DFT results

According to r2SCAN meta-GGA, a neutral Ba vacancy defect (site 1 of 2) in trigonal Ba₃YHf₂O₉ in P3̄m1, trigonal (30-atom supercell) has a mean outward NN displacement Δr around the defect of 0.065 angstrom and a largest displacement of a host atom of 0.131 angstrom.
At the r2SCAN meta-GGA level, a neutral Hf-on-Zn antisite in tetragonal ZnHfN₂ in I4̄2d, tetragonal (32-atom supercell) shows a mean outward NN displacement Δr around the defect of 0.021 angstrom and a largest displacement of a host atom of 0.067 angstrom.